Relaxed structures from a DFT study of the reaction O-H* + O-SiH(NMe2)2* → (O)2SiH(NMe2)* + HNMe2 (later ligand exchange; following O-H* + SiH(NMe2)3 → O-SiH(NMe2)2* + HNMe2; the grafted Si is bonded to one O of the surface) on Si(100)-(2×1), with one OH and one H on each dimer, and every OH on the same side of the row

They can include metastable forms, forms that only their symmetry keeps from distorting, and reference structures, such as a clean host or a free molecule. Many lattices were held, and may come from another functional. Learned potentials proposed many of the starting structures, and made any amorphous part.

A slab (4 C, 36 H, 2 N, 4 O and 57 Si atoms), relaxed in r2SCAN+rVV10 with the first 32 atoms held:
103
Lattice="10.8715 0 0 0 10.8715 0 0 0 27.5" pbc="T T F"
H 0.806 0.806 6.005
H 6.239 0.804 6
H 1.912 1.912 6.005
H 7.35 1.914 6
H 3.524 3.524 6.005
H 8.957 3.522 6
H 4.63 4.63 6.005
H 10.068 4.632 6
H 0.804 6.239 6
H 6.242 6.242 6.005
H 7.348 7.348 6.005
H 1.914 7.35 6
H 3.522 8.957 6
H 8.959 8.959 6.005
H 4.632 10.068 6
H 10.066 10.066 6.005
Si 0 0 6.928
Si 5.436 0 6.928
Si 2.718 2.718 6.928
Si 8.154 2.718 6.928
Si 0 5.436 6.928
Si 5.436 5.436 6.928
Si 2.718 8.154 6.928
Si 8.154 8.154 6.928
Si 4.077 1.359 8.287
Si 9.513 1.359 8.287
Si 1.359 4.077 8.287
Si 6.795 4.077 8.287
Si 4.077 6.795 8.287
Si 9.513 6.795 8.287
Si 1.359 9.513 8.287
Si 6.795 9.513 8.287
Si 8.13 0.025 9.641
Si 5.456 2.698 9.641
Si 10.85 2.739 9.644
Si 8.181 5.407 9.639
Si 2.695 5.459 9.642
Si 0.025 8.131 9.639
Si 5.412 8.177 9.641
Si 2.733 10.855 9.645
Si 1.353 1.362 10.934
Si 4.074 4.077 10.921
Si 6.797 6.788 10.906
Si 9.517 9.516 10.909
Si 6.794 1.365 11.075
Si 9.515 4.072 11.081
Si 1.359 6.794 11.077
Si 4.073 9.516 11.072
Si 5.451 5.425 12.231
Si 8.171 8.136 12.21
Si 10.868 10.862 12.249
Si 2.725 2.716 12.25
Si 5.435 0.003 12.464
Si 8.16 2.709 12.481
Si 0.009 5.428 12.476
Si 2.719 8.154 12.471
Si 9.564 1.263 13.743
Si 4.016 1.426 13.733
Si 1.437 4.009 13.741
Si 6.734 4.142 13.726
Si 4.154 6.72 13.701
Si 9.452 6.861 13.71
Si 6.872 9.429 13.666
Si 1.29 9.574 13.729
Si 2.218 0.497 14.938
Si 0.502 2.201 14.935
Si 4.94 3.225 14.941
Si 3.234 4.946 14.95
Si 7.648 5.955 14.913
Si 5.939 7.664 14.909
Si 10.365 8.65 14.933
Si 8.615 10.325 14.959
H 2.576 0.137 16.345
H 5.308 2.861 16.344
H 8.015 5.626 16.321
H 10.729 8.269 16.334
O 0.084 2.613 16.484
O 2.797 5.408 16.489
O 5.466 8.099 16.45
O 8.031 10.603 16.474
H 8.378 3.077 16.598
H 6.008 8.795 16.844
H 3.327 6.124 16.859
H 8.568 0.346 17.066
Si 9.621 2.872 17.377
H 0.392 0.566 17.998
N 9.325 1.355 18.205
H 1.109 4.186 18.214
N 9.885 4.248 18.338
H 0.436 5.782 18.539
H 7.828 4.622 18.559
C 10.46 0.599 18.735
H 7.371 1.95 18.719
H 8.865 6.043 18.746
C 0.323 4.711 18.757
C 8.788 4.966 18.954
H 10.148 10.442 18.952
C 8.213 1.404 19.156
H 7.869 0.388 19.381
H 10.855 1.037 19.664
H 0.477 4.569 19.837
H 8.774 4.835 20.047
H 8.496 1.891 20.1

A slab (4 C, 36 H, 2 N, 4 O and 57 Si atoms), relaxed in r2SCAN+rVV10 with the first 32 atoms held:
103
Lattice="10.8715 0 0 0 10.8715 0 0 0 27.5" pbc="T T F"
H 0.806 0.806 6.005
H 6.239 0.804 6
H 1.912 1.912 6.005
H 7.35 1.914 6
H 3.524 3.524 6.005
H 8.957 3.522 6
H 4.63 4.63 6.005
H 10.068 4.632 6
H 0.804 6.239 6
H 6.242 6.242 6.005
H 7.348 7.348 6.005
H 1.914 7.35 6
H 3.522 8.957 6
H 8.959 8.959 6.005
H 4.632 10.068 6
H 10.066 10.066 6.005
Si 0 0 6.928
Si 5.436 0 6.928
Si 2.718 2.718 6.928
Si 8.154 2.718 6.928
Si 0 5.436 6.928
Si 5.436 5.436 6.928
Si 2.718 8.154 6.928
Si 8.154 8.154 6.928
Si 4.077 1.359 8.287
Si 9.513 1.359 8.287
Si 1.359 4.077 8.287
Si 6.795 4.077 8.287
Si 4.077 6.795 8.287
Si 9.513 6.795 8.287
Si 1.359 9.513 8.287
Si 6.795 9.513 8.287
Si 8.131 0.024 9.642
Si 5.456 2.697 9.64
Si 10.85 2.741 9.645
Si 8.182 5.409 9.64
Si 2.693 5.457 9.642
Si 0.02 8.13 9.639
Si 5.413 8.177 9.64
Si 2.734 10.858 9.644
Si 1.354 1.367 10.934
Si 4.07 4.072 10.918
Si 6.8 6.791 10.907
Si 9.513 9.512 10.915
Si 6.799 1.368 11.074
Si 9.516 4.075 11.084
Si 1.351 6.788 11.075
Si 4.074 9.519 11.069
Si 5.455 5.418 12.217
Si 8.164 8.138 12.227
Si 10.869 10.863 12.242
Si 2.719 2.722 12.26
Si 5.439 0.006 12.46
Si 8.164 2.713 12.484
Si 0.005 5.426 12.492
Si 2.713 8.152 12.454
Si 9.58 1.273 13.738
Si 4.021 1.427 13.727
Si 6.733 4.146 13.724
Si 4.148 6.714 13.667
Si 9.444 6.862 13.732
Si 6.868 9.442 13.685
Si 1.292 9.57 13.715
Si 1.433 4.007 13.768
Si 2.236 0.478 14.927
Si 4.941 3.226 14.938
Si 3.245 4.957 14.949
Si 7.619 5.967 14.923
Si 5.907 7.666 14.893
Si 10.367 8.663 14.934
Si 0.525 2.172 14.956
Si 8.626 10.349 14.957
H 2.592 0.11 16.332
H 5.315 2.862 16.339
H 8.62 3.244 16.338
H 7.922 5.644 16.347
H 10.747 8.304 16.335
O 5.361 8.051 16.426
O 0.142 2.507 16.532
O 2.851 5.463 16.486
O 8.064 10.659 16.478
H 10.488 5.432 16.59
H 3.405 6.181 16.816
H 5.894 8.707 16.89
H 8.532 0.478 17.022
Si 9.67 2.963 17.349
C 10.502 5.528 17.682
H 9.892 6.404 17.942
H 0.672 5.72 17.97
N 9.121 1.602 18.269
N 9.989 4.323 18.311
H 0.146 0.712 18.43
H 7.161 2.358 18.377
C 7.825 1.693 18.937
H 7.352 0.705 18.979
C 10.069 0.741 18.972
H 9.674 10.591 19.027
C 10.022 4.367 19.756
H 10.263 1.087 19.997
H 7.912 2.074 19.964
H 0.171 4.535 20.13
H 9.389 5.18 20.139
H 9.658 3.43 20.18

A slab (4 C, 36 H, 2 N, 4 O and 57 Si atoms), relaxed in r2SCAN+rVV10 with the first 32 atoms held:
103
Lattice="10.8715 0 0 0 10.8715 0 0 0 27.5" pbc="T T F"
H 0.806 0.806 6.005
H 6.239 0.804 6
H 1.912 1.912 6.005
H 7.35 1.914 6
H 3.524 3.524 6.005
H 8.957 3.522 6
H 4.63 4.63 6.005
H 10.068 4.632 6
H 0.804 6.239 6
H 6.242 6.242 6.005
H 7.348 7.348 6.005
H 1.914 7.35 6
H 3.522 8.957 6
H 8.959 8.959 6.005
H 4.632 10.068 6
H 10.066 10.066 6.005
Si 0 0 6.928
Si 5.436 0 6.928
Si 2.718 2.718 6.928
Si 8.154 2.718 6.928
Si 0 5.436 6.928
Si 5.436 5.436 6.928
Si 2.718 8.154 6.928
Si 8.154 8.154 6.928
Si 4.077 1.359 8.287
Si 9.513 1.359 8.287
Si 1.359 4.077 8.287
Si 6.795 4.077 8.287
Si 4.077 6.795 8.287
Si 9.513 6.795 8.287
Si 1.359 9.513 8.287
Si 6.795 9.513 8.287
Si 8.131 0.024 9.641
Si 5.459 2.696 9.641
Si 10.847 2.741 9.643
Si 8.178 5.411 9.641
Si 2.696 5.458 9.64
Si 0.022 8.131 9.64
Si 5.413 8.176 9.641
Si 2.735 10.855 9.644
Si 1.352 1.363 10.928
Si 4.078 4.078 10.915
Si 6.798 6.793 10.914
Si 9.512 9.513 10.914
Si 6.798 1.363 11.076
Si 9.511 4.074 11.081
Si 1.357 6.793 11.073
Si 4.078 9.517 11.072
Si 2.725 2.72 12.237
Si 5.452 5.423 12.232
Si 8.165 8.143 12.229
Si 10.87 10.86 12.243
Si 5.445 0 12.467
Si 8.16 2.709 12.485
Si 0.004 5.431 12.475
Si 2.722 8.152 12.461
Si 9.575 1.267 13.739
Si 4.017 1.429 13.713
Si 1.435 4.01 13.728
Si 6.732 4.141 13.734
Si 4.151 6.719 13.695
Si 9.452 6.862 13.719
Si 6.876 9.438 13.703
Si 1.294 9.568 13.718
Si 2.233 0.486 14.916
Si 0.523 2.195 14.92
Si 4.918 3.23 14.93
Si 3.22 4.952 14.945
Si 7.649 5.954 14.925
Si 5.929 7.655 14.919
Si 10.375 8.65 14.937
Si 8.641 10.341 14.977
H 2.609 0.13 16.318
H 5.25 2.866 16.34
H 8.01 5.617 16.337
H 10.748 8.271 16.334
O 0.129 2.632 16.459
O 2.784 5.404 16.489
O 5.412 8.05 16.456
O 8.108 10.651 16.508
H 8.52 3.121 16.572
H 3.307 6.126 16.857
H 5.96 8.7 16.911
H 8.602 0.447 17.057
H 7.183 2.227 17.315
C 8.125 2.747 17.519
Si 10.79 2.037 17.965
H 0.568 0.716 18.109
N 9.076 1.82 18.13
H 7.903 3.608 18.165
H 2.565 3.746 18.774
H 0.466 5.144 18.783
H 2.424 2.021 19.181
N 0.591 3.052 19.153
H 9.81 4.347 19.211
H 7.645 0.786 19.273
C 8.599 1.308 19.412
C 2.026 3.017 19.397
C 0.013 4.361 19.41
H 9.319 0.599 19.828
H 8.448 2.114 20.145
H 2.235 3.243 20.45
H 0.154 4.642 20.462

A slab (4 C, 36 H, 2 N, 4 O and 57 Si atoms), relaxed in r2SCAN+rVV10 with the first 32 atoms held:
103
Lattice="10.8715 0 0 0 10.8715 0 0 0 27.5" pbc="T T F"
H 0.806 0.806 6.006
H 6.239 0.804 6
H 1.912 1.912 6.006
H 7.35 1.914 6
H 3.524 3.524 6.006
H 8.957 3.522 6
H 4.63 4.63 6.006
H 10.068 4.632 6
H 0.804 6.239 6
H 6.242 6.242 6.006
H 7.348 7.348 6.006
H 1.914 7.35 6
H 3.522 8.957 6
H 8.959 8.959 6.006
H 4.632 10.068 6
H 10.066 10.066 6.006
Si 0 0 6.928
Si 5.436 0 6.928
Si 2.718 2.718 6.928
Si 8.154 2.718 6.928
Si 0 5.436 6.928
Si 5.436 5.436 6.928
Si 2.718 8.154 6.928
Si 8.154 8.154 6.928
Si 4.077 1.359 8.287
Si 9.513 1.359 8.287
Si 1.359 4.077 8.287
Si 6.795 4.077 8.287
Si 4.077 6.795 8.287
Si 9.513 6.795 8.287
Si 1.359 9.513 8.287
Si 6.795 9.513 8.287
Si 8.132 0.025 9.642
Si 5.458 2.696 9.642
Si 10.848 2.739 9.643
Si 8.18 5.409 9.641
Si 2.695 5.46 9.641
Si 0.022 8.133 9.641
Si 5.412 8.177 9.64
Si 2.735 10.855 9.645
Si 1.35 1.361 10.931
Si 4.075 4.077 10.916
Si 6.795 6.791 10.908
Si 9.514 9.516 10.918
Si 6.798 1.363 11.078
Si 9.512 4.069 11.082
Si 1.358 6.793 11.075
Si 4.077 9.517 11.072
Si 2.719 2.721 12.24
Si 5.452 5.423 12.229
Si 8.16 8.142 12.22
Si 10.87 10.862 12.254
Si 5.442 0 12.468
Si 8.162 2.706 12.49
Si 0.005 5.425 12.472
Si 2.721 8.155 12.464
Si 4.012 1.43 13.712
Si 1.431 4.008 13.736
Si 6.73 4.14 13.731
Si 4.152 6.72 13.692
Si 9.445 6.856 13.703
Si 6.874 9.434 13.698
Si 1.296 9.569 13.729
Si 9.576 1.267 13.756
Si 2.229 0.498 14.925
Si 4.916 3.231 14.926
Si 3.22 4.956 14.942
Si 7.648 5.951 14.922
Si 5.929 7.654 14.917
Si 10.372 8.633 14.926
Si 0.514 2.206 14.952
Si 8.639 10.328 14.977
H 2.636 0.139 16.317
H 5.248 2.866 16.336
H 8.016 5.612 16.331
H 10.734 8.214 16.313
O 0.106 2.66 16.482
H 8.446 3.004 16.522
O 2.782 5.414 16.479
O 5.414 8.056 16.454
O 8.105 10.618 16.511
H 3.326 6.111 16.864
H 5.976 8.694 16.91
H 8.582 0.434 17.06
H 7.126 2.212 17.395
C 8.1 2.696 17.511
H 1.243 9.898 17.762
H 10.386 10.256 17.908
Si 10.733 2.206 18.029
N 9.05 1.751 18.111
H 7.965 3.598 18.126
C 0.484 10.379 18.395
H 2.892 0.724 18.623
N 0.785 0.909 18.614
H 0.185 3.388 18.859
C 2.076 1.126 19.239
H 7.61 0.745 19.267
H 0.456 9.833 19.35
C 8.557 1.277 19.407
H 2.258 2.193 19.388
H 9.276 0.592 19.857
H 8.38 2.107 20.106
H 2.12 0.63 20.219

A slab (4 C, 36 H, 2 N, 4 O and 57 Si atoms), relaxed in r2SCAN+rVV10 with the first 32 atoms held:
103
Lattice="10.8715 0 0 0 10.8715 0 0 0 27.5" pbc="T T F"
H 0.806 0.806 6.006
H 6.239 0.804 6
H 1.912 1.912 6.006
H 7.35 1.914 6
H 3.524 3.524 6.006
H 8.957 3.522 6
H 4.63 4.63 6.006
H 10.068 4.632 6
H 0.804 6.239 6
H 6.242 6.242 6.006
H 7.348 7.348 6.006
H 1.914 7.35 6
H 3.522 8.957 6
H 8.959 8.959 6.006
H 4.632 10.068 6
H 10.066 10.066 6.006
Si 0 0 6.928
Si 5.436 0 6.928
Si 2.718 2.718 6.928
Si 8.154 2.718 6.928
Si 0 5.436 6.928
Si 5.436 5.436 6.928
Si 2.718 8.154 6.928
Si 8.154 8.154 6.928
Si 4.077 1.359 8.287
Si 9.513 1.359 8.287
Si 1.359 4.077 8.287
Si 6.795 4.077 8.287
Si 4.077 6.795 8.287
Si 9.513 6.795 8.287
Si 1.359 9.513 8.287
Si 6.795 9.513 8.287
Si 8.13 0.025 9.641
Si 5.456 2.698 9.641
Si 10.85 2.739 9.645
Si 8.182 5.407 9.639
Si 2.695 5.459 9.643
Si 0.024 8.131 9.64
Si 5.413 8.177 9.64
Si 2.734 10.856 9.645
Si 1.354 1.363 10.934
Si 4.074 4.077 10.921
Si 6.798 6.788 10.904
Si 9.517 9.515 10.911
Si 6.794 1.365 11.075
Si 9.517 4.072 11.081
Si 1.36 6.795 11.077
Si 4.073 9.517 11.071
Si 5.454 5.424 12.228
Si 8.169 8.136 12.211
Si 10.87 10.862 12.248
Si 2.724 2.719 12.252
Si 5.435 0.002 12.464
Si 8.161 2.708 12.479
Si 0.01 5.429 12.477
Si 2.721 8.156 12.469
Si 9.564 1.263 13.739
Si 4.016 1.427 13.731
Si 1.438 4.013 13.746
Si 6.736 4.14 13.724
Si 4.158 6.721 13.695
Si 9.452 6.86 13.71
Si 6.871 9.429 13.671
Si 1.292 9.575 13.729
Si 2.216 0.501 14.938
Si 0.498 2.205 14.933
Si 4.942 3.224 14.938
Si 3.242 4.95 14.947
Si 7.651 5.952 14.913
Si 5.94 7.66 14.911
Si 10.366 8.65 14.929
Si 8.618 10.325 14.958
H 2.575 0.142 16.346
H 5.309 2.861 16.342
H 8.018 5.614 16.319
H 10.725 8.269 16.331
O 0.065 2.617 16.479
O 2.827 5.423 16.489
O 5.459 8.086 16.452
O 8.041 10.595 16.477
H 8.342 2.969 16.555
H 3.357 6.149 16.84
H 6.003 8.774 16.857
H 8.587 0.322 17.076
Si 9.585 2.845 17.355
H 0.988 4.431 17.976
H 0.439 0.647 18.058
N 9.333 1.344 18.223
H 0.137 5.965 18.168
N 9.787 4.255 18.279
C 0.181 4.923 18.518
H 7.718 4.426 18.618
H 7.345 1.849 18.699
H 8.606 5.953 18.671
C 10.487 0.636 18.774
C 8.66 4.887 18.933
H 10.219 10.463 18.975
C 8.212 1.367 19.163
H 7.922 0.344 19.425
H 0.43 4.937 19.589
H 10.838 1.084 19.715
H 8.726 4.813 20.029
H 8.459 1.904 20.091

A slab (4 C, 36 H, 2 N, 4 O and 57 Si atoms), relaxed in r2SCAN+rVV10 with the first 32 atoms held:
103
Lattice="10.8715 0 0 0 10.8715 0 0 0 27.5" pbc="T T F"
H 0.806 0.806 6.006
H 6.239 0.804 6
H 1.912 1.912 6.006
H 7.35 1.914 6
H 3.524 3.524 6.006
H 8.957 3.522 6
H 4.63 4.63 6.006
H 10.068 4.632 6
H 0.804 6.239 6
H 6.242 6.242 6.006
H 7.348 7.348 6.006
H 1.914 7.35 6
H 3.522 8.957 6
H 8.959 8.959 6.006
H 4.632 10.068 6
H 10.066 10.066 6.006
Si 0 0 6.928
Si 5.436 0 6.928
Si 2.718 2.718 6.928
Si 8.154 2.718 6.928
Si 0 5.436 6.928
Si 5.436 5.436 6.928
Si 2.718 8.154 6.928
Si 8.154 8.154 6.928
Si 4.077 1.359 8.287
Si 9.513 1.359 8.287
Si 1.359 4.077 8.287
Si 6.795 4.077 8.287
Si 4.077 6.795 8.287
Si 9.513 6.795 8.287
Si 1.359 9.513 8.287
Si 6.795 9.513 8.287
Si 8.128 0.022 9.64
Si 5.442 2.696 9.646
Si 10.85 2.744 9.641
Si 8.177 5.429 9.645
Si 2.694 5.456 9.645
Si 0.02 8.115 9.638
Si 5.415 8.178 9.645
Si 2.756 10.854 9.638
Si 1.384 1.374 10.903
Si 4.057 4.07 10.935
Si 6.8 6.812 10.932
Si 9.5 9.489 10.901
Si 6.78 1.354 11.071
Si 9.518 4.091 11.072
Si 1.355 6.783 11.085
Si 4.088 9.519 11.083
Si 5.464 5.407 12.22
Si 0.058 10.814 12.15
Si 2.687 2.735 12.288
Si 8.139 8.18 12.281
Si 8.152 2.719 12.43
Si 5.44 0.002 12.505
Si 0.003 5.427 12.506
Si 2.728 8.147 12.458
Si 9.624 1.247 13.534
Si 3.995 1.435 13.737
Si 6.739 4.125 13.728
Si 4.157 6.7 13.665
Si 9.441 6.876 13.73
Si 1.304 9.571 13.707
Si 1.392 4.002 13.835
Si 6.865 9.474 13.821
Si 2.207 0.488 14.942
Si 0.419 2.126 14.945
Si 4.932 3.226 14.945
Si 7.653 5.932 14.933
Si 5.908 7.61 14.94
Si 10.386 8.662 14.936
Si 8.741 10.442 14.931
Si 3.237 4.962 14.967
H 8.156 2.698 15.85
H 2.626 0.08 16.313
H 5.309 2.859 16.344
H 8.009 5.573 16.342
H 10.791 8.242 16.307
O 8.56 0.303 16.419
O 10.544 2.284 16.426
O 2.87 5.488 16.5
O 5.281 7.858 16.476
Si 8.987 1.86 16.758
H 3.462 6.179 16.824
H 5.873 8.257 17.122
H 1.153 9.741 17.752
N 0.455 10.398 18.087
H 1.866 1.068 18.269
H 9.885 8.888 18.267
N 8.705 2.13 18.408
H 7.187 0.687 18.528
H 10.088 3.705 18.53
C 1.101 0.569 18.868
C 10.325 9.689 18.866
H 0.351 1.316 19.14
C 7.555 1.554 19.08
C 9.23 3.307 19.075
H 9.528 10.388 19.132
H 6.732 2.277 19.18
H 8.472 4.101 19.161
H 1.566 0.197 19.799
H 10.721 9.25 19.8
H 7.83 1.221 20.09
H 9.562 3.054 20.091

A slab (2 C, 29 H, 1 N, 4 O and 57 Si atoms), relaxed in r2SCAN+rVV10 with the first 32 atoms held:
93
Lattice="10.8715 0 0 0 10.8715 0 0 0 27.5" pbc="T T F"
H 0.806 0.806 6.006
H 6.239 0.804 6
H 1.912 1.912 6.006
H 7.35 1.914 6
H 3.524 3.524 6.006
H 8.957 3.522 6
H 4.63 4.63 6.006
H 10.068 4.632 6
H 0.804 6.239 6
H 6.242 6.242 6.006
H 7.348 7.348 6.006
H 1.914 7.35 6
H 3.522 8.957 6
H 8.959 8.959 6.006
H 4.632 10.068 6
H 10.066 10.066 6.006
Si 0 0 6.928
Si 5.436 0 6.928
Si 2.718 2.718 6.928
Si 8.154 2.718 6.928
Si 0 5.436 6.928
Si 5.436 5.436 6.928
Si 2.718 8.154 6.928
Si 8.154 8.154 6.928
Si 4.077 1.359 8.287
Si 9.513 1.359 8.287
Si 1.359 4.077 8.287
Si 6.795 4.077 8.287
Si 4.077 6.795 8.287
Si 9.513 6.795 8.287
Si 1.359 9.513 8.287
Si 6.795 9.513 8.287
Si 8.134 0.024 9.645
Si 5.474 2.699 9.638
Si 10.845 2.74 9.64
Si 8.159 5.413 9.645
Si 2.696 5.463 9.64
Si 0.023 8.148 9.646
Si 5.412 8.174 9.645
Si 2.738 10.833 9.638
Si 1.344 1.335 10.901
Si 4.101 4.092 10.902
Si 6.774 6.786 10.936
Si 9.52 9.532 10.936
Si 6.807 1.365 11.083
Si 9.496 4.071 11.07
Si 1.366 6.812 11.071
Si 4.073 9.499 11.084
Si 2.771 2.663 12.147
Si 8.179 8.127 12.217
Si 10.862 0.027 12.289
Si 5.406 5.448 12.29
Si 10.865 5.443 12.425
Si 8.159 2.718 12.506
Si 2.722 8.145 12.509
Si 5.447 10.862 12.455
Si 1.462 3.975 13.528
Si 4.022 1.414 13.697
Si 6.719 4.15 13.74
Si 9.454 6.847 13.723
Si 6.876 9.418 13.666
Si 1.291 9.589 13.739
Si 9.584 1.324 13.827
Si 4.113 6.72 13.836
Si 2.231 0.516 14.93
Si 0.596 2.299 14.917
Si 4.923 3.204 14.928
Si 3.138 4.834 14.922
Si 7.654 5.942 14.944
Si 10.371 8.648 14.934
Si 8.628 10.328 14.942
Si 5.959 7.677 14.97
H 2.61 0.182 16.336
H 5.257 2.818 16.332
H 8.035 5.575 16.34
H 10.721 8.284 16.341
O 0.458 2.995 16.419
O 2.434 4.945 16.419
O 5.585 8.196 16.501
O 7.994 10.573 16.474
H 6.154 8.905 16.829
H 8.573 0.111 17.125
Si 1.362 4.059 17.292
N 0.289 5.152 18.029
H 9.56 3.795 18.11
H 1.696 6.709 18.141
H 2.168 3.238 18.225
H 9.142 5.464 18.515
H 0.036 7.17 18.547
C 9.915 4.693 18.619
C 0.785 6.374 18.641
H 10.021 4.471 19.693
H 1 6.243 19.713

A slab (2 C, 29 H, 1 N, 4 O and 57 Si atoms), relaxed in r2SCAN+rVV10 with the first 32 atoms held:
93
Lattice="10.8715 0 0 0 10.8715 0 0 0 27.5" pbc="T T F"
H 0.806 0.806 6.006
H 6.239 0.804 6
H 1.912 1.912 6.006
H 7.35 1.914 6
H 3.524 3.524 6.006
H 8.957 3.522 6
H 4.63 4.63 6.006
H 10.068 4.632 6
H 0.804 6.239 6
H 6.242 6.242 6.006
H 7.348 7.348 6.006
H 1.914 7.35 6
H 3.522 8.957 6
H 8.959 8.959 6.006
H 4.632 10.068 6
H 10.066 10.066 6.006
Si 0 0 6.928
Si 5.436 0 6.928
Si 2.718 2.718 6.928
Si 8.154 2.718 6.928
Si 0 5.436 6.928
Si 5.436 5.436 6.928
Si 2.718 8.154 6.928
Si 8.154 8.154 6.928
Si 4.077 1.359 8.287
Si 9.513 1.359 8.287
Si 1.359 4.077 8.287
Si 6.795 4.077 8.287
Si 4.077 6.795 8.287
Si 9.513 6.795 8.287
Si 1.359 9.513 8.287
Si 6.795 9.513 8.287
Si 8.127 0.022 9.64
Si 5.442 2.695 9.645
Si 10.85 2.744 9.64
Si 8.178 5.43 9.645
Si 2.694 5.455 9.645
Si 0.02 8.114 9.638
Si 5.417 8.178 9.645
Si 2.756 10.853 9.638
Si 1.384 1.374 10.902
Si 4.057 4.068 10.935
Si 6.802 6.814 10.935
Si 9.497 9.487 10.9
Si 6.779 1.354 11.072
Si 9.519 4.093 11.072
Si 1.354 6.782 11.083
Si 4.09 9.518 11.082
Si 0.054 10.816 12.145
Si 5.461 5.409 12.217
Si 2.689 2.73 12.289
Si 8.143 8.181 12.288
Si 8.147 2.725 12.429
Si 5.441 0.001 12.507
Si 0.002 5.428 12.507
Si 2.729 8.145 12.454
Si 9.618 1.254 13.527
Si 3.998 1.432 13.74
Si 6.734 4.131 13.727
Si 4.157 6.699 13.664
Si 9.442 6.872 13.739
Si 1.303 9.57 13.696
Si 1.395 4.004 13.831
Si 6.868 9.479 13.827
Si 2.2 0.487 14.932
Si 0.415 2.126 14.92
Si 4.934 3.223 14.947
Si 7.651 5.932 14.94
Si 5.906 7.615 14.941
Si 10.388 8.667 14.93
Si 8.752 10.452 14.92
Si 3.239 4.959 14.97
H 2.56 0.091 16.325
H 5.314 2.857 16.345
H 8.002 5.564 16.346
H 10.779 8.309 16.325
O 8.6 0.297 16.416
O 10.547 2.276 16.402
O 2.864 5.477 16.501
O 5.259 7.871 16.466
H 3.438 6.179 16.833
H 5.813 8.327 17.107
Si 9.607 1.264 17.292
H 8.725 2.131 18.096
N 10.653 0.245 18.173
H 1.328 1.665 18.287
H 9.279 9.533 18.305
H 1.8 0.012 18.708
C 0.995 0.754 18.789
H 0.065 9.119 18.759
C 10.172 9.904 18.811
H 0.852 0.979 19.856
H 9.93 10.065 19.873

A slab (2 C, 29 H, 1 N, 4 O and 57 Si atoms), relaxed in r2SCAN+rVV10 with the first 32 atoms held:
93
Lattice="10.8715 0 0 0 10.8715 0 0 0 27.5" pbc="T T F"
H 0.806 0.806 6.006
H 6.239 0.804 6
H 1.912 1.912 6.006
H 7.35 1.914 6
H 3.524 3.524 6.006
H 8.957 3.522 6
H 4.63 4.63 6.006
H 10.068 4.632 6
H 0.804 6.239 6
H 6.242 6.242 6.006
H 7.348 7.348 6.006
H 1.914 7.35 6
H 3.522 8.957 6
H 8.959 8.959 6.006
H 4.632 10.068 6
H 10.066 10.066 6.006
Si 0 0 6.928
Si 5.436 0 6.928
Si 2.718 2.718 6.928
Si 8.154 2.718 6.928
Si 0 5.436 6.928
Si 5.436 5.436 6.928
Si 2.718 8.154 6.928
Si 8.154 8.154 6.928
Si 4.077 1.359 8.287
Si 9.513 1.359 8.287
Si 1.359 4.077 8.287
Si 6.795 4.077 8.287
Si 4.077 6.795 8.287
Si 9.513 6.795 8.287
Si 1.359 9.513 8.287
Si 6.795 9.513 8.287
Si 8.134 0.025 9.645
Si 5.475 2.699 9.638
Si 10.844 2.742 9.64
Si 8.159 5.414 9.646
Si 2.696 5.462 9.64
Si 0.023 8.148 9.645
Si 5.411 8.174 9.645
Si 2.735 10.835 9.638
Si 1.344 1.338 10.901
Si 4.102 4.092 10.902
Si 6.774 6.788 10.936
Si 9.521 9.534 10.935
Si 6.807 1.364 11.084
Si 9.495 4.072 11.072
Si 1.365 6.811 11.071
Si 4.07 9.5 11.082
Si 2.773 2.666 12.148
Si 8.18 8.128 12.217
Si 10.858 0.034 12.287
Si 5.407 5.448 12.292
Si 10.865 5.444 12.427
Si 8.161 2.717 12.509
Si 2.717 8.148 12.507
Si 5.443 10.861 12.454
Si 1.46 3.973 13.529
Si 4.02 1.414 13.699
Si 6.716 4.147 13.741
Si 9.459 6.855 13.726
Si 6.886 9.431 13.662
Si 1.285 9.593 13.734
Si 9.586 1.326 13.833
Si 4.109 6.723 13.835
Si 2.228 0.514 14.928
Si 0.596 2.3 14.923
Si 4.92 3.204 14.932
Si 3.133 4.837 14.923
Si 7.659 5.937 14.94
Si 5.98 7.682 14.945
Si 10.36 8.666 14.935
Si 8.623 10.354 14.965
H 2.613 0.167 16.329
H 5.261 2.823 16.336
H 8.028 5.586 16.347
H 10.725 8.304 16.335
O 0.48 3.022 16.41
O 2.432 4.972 16.428
O 5.74 8.325 16.474
O 8.104 10.719 16.497
H 7.39 10.153 16.819
H 5.337 7.75 17.131
Si 1.487 3.96 17.321
H 1.334 6.773 17.797
H 2.368 2.998 18.019
H 10.483 6.778 18.211
N 0.575 4.91 18.377
C 0.59 6.353 18.475
H 9.442 4.576 18.966
H 10.519 3.185 19.145
C 10.464 4.274 19.235
H 0.829 6.676 19.499
H 10.632 4.536 20.288
